At the PET-OMat-S (machine-learned potential) level, Sb₂Te (Cmce) (6 GPa) (remark: doubtful: it relaxed to a cell whose proportions differ from the given one's by over 8%) shows a V/N of 27.4 Å3/atom.
At the PET-MAD-S 1.6 (machine-learned potential) level, ordered Hf₀.₅Ti₀.₅WMo (Imm2) shows a lowest Γ-point phonon frequency excluding acoustic modes (imaginary reported as negative) of 129.6 cm^-1.
According to PBE, ScCuCs₂I₆ (Fm3̄m) (fixed Cs₂CuAlI₆ cell) has an average distance from each atom to its closest neighbor of 3.110 Å and a mean distance d_avg of the 6 nearest atoms from the Sc site of 2.895 Å.
At the PBEsol level, CrB-type calcium monosilicide (4 GPa) (remark: doubtful) shows a Fermi velocity averaged over the Fermi surface of 3.406 10⁵ m/s.
At the PBEsol level, CoRhLu₂C₂ (Pmmm) (remark: doubtful) shows a heat of formation of -0.44 eV/atom.
At the PBE level, SnSi₂C₃ (P3m1) shows a bulk elastic modulus of 174 GPa.
According to r2SCAN, TiTaRu2 (P4/mmm) (+1% biaxial strain in the (001) plane, other dimensions held) has a computed bandgap energy of 0.00 eV.
At the PBEsol level, ZrMoS4 (P-6m2) (remark: doubtful) shows an electronic density of states near the Fermi level (within about 0.2 eV) of 0.160 states/eV per atom.
At the PBEsol level, ordered Ga₀.₅Al₀.₅N (Pm) shows a direction-averaged hole mass mh (harmonic mean) of 0.630 m_0.
At the r2SCAN+rVV10 level, CdI2-type hafnium disulfide shows a lowest Γ-point phonon frequency excluding acoustic modes (imaginary reported as negative) of 159.2 cm^-1.
At the LDA level, MnCdTe₂ (P3m1) (remark: not the ground state; doubtful: the gap is so narrow that the bands may be inverted) shows a direction-averaged hole mass mh (harmonic mean) of 0.212 m_0.
According to PBEsol, a 2D sheet of ordered Hf₀.₆Zr₀.₄S₂ (uniaxial strain of +1.5% parallel to the shortest primitive vector) has a direction-averaged hole mass mh (harmonic mean) of 0.241 m_0, a ΔE vs. the undeformed cell of 1.934 meV atom⁻¹ and a uniaxial stress (tension positive) of 1.143 N/m.
According to PBEsol, Ga₂InAs₃ (Imm2) (+1% isotropic strain within the (010) plane) has a V/N of 24.7 Å3/atom.
According to PBEsol, Al₈O₈TeSe₃ (C2/m) (2.5 GPa) has a lattice constant a of 10.05 Å, a unit-cell parameter b of 10.06 Å, a lattice constant c of 6.466 Å, a ρ_calc of 3.911 g cm⁻³, an average distance from each atom to its closest neighbor of 1.980 Å and a minimum first-shell distance around O of 1.900 Å.
According to SevenNet-0 (machine-learned potential), Pb₂K (Fd3̄m) has a vL (polycrystal) of 2.201 km/s, a transverse acoustic velocity vT in polycrystalline form of 1.130 km/s and a θD from the mean sound velocity of 113.0 K.
At the LDA level, TlCu₂Se₂O₁₀ (C2/m) (-1.5% isotropic strain within the (001) plane) shows a max. atomic spin moment ms of 0.000 μB.
According to PBE0, W2SeTe3 (P3m1) (at 4 GPa) has a computed Eg^dir of 2.107 eV.
In the lab, YTaO4 (phase not stated) at ambient pressure shows a density of 7.5 g/cm³ (Nb-activated phosphor). At the PBEsol level, YTaO4 (P-4m2) (at 4.5 GPa) shows a lattice constant a of 3.534 Å, a lattice constant c of 5.262 Å, a ρ_calc of 8.435 g cm⁻³, an average distance from each atom to its closest neighbor of 2.095 Å, a minimum first-shell distance around Ta of 2.025 Å and a maximum distance from Ta to its first-shell neighbors of 2.242 Å.
According to HSE06+D3(BJ), a 2D sheet of GeSSe has a computed bandgap energy of 0.70 eV.
According to r2SCAN+D3(BJ), HfTe2 (P63/mmc) has a V/N of 30.9 Å3/atom.
According to PBEsol, Mo₄NbEr (F4̄3m) has a net magnetization of 0.42 μB/atom.
According to PBE, γ-tungsten(VI) oxide (+4.5% isotropic strain within the (001) plane) (remark: doubtful) has a direction-averaged hole mass mh (harmonic mean) of 1.619 m_0.
According to rev-vdW-DF2, InB₇N₈ (Amm2) (2 GPa) has a maximum distance from N to its first-shell neighbors of 1.567 Å and a dilatation ΔV/V of -4.764 %.
At the PBEsol level, Ge₃Sb₂Se₃Te₃ (C2/m) shows an electronic density of states near the Fermi level (within about 0.4 eV) of 0.268 states/eV per atom.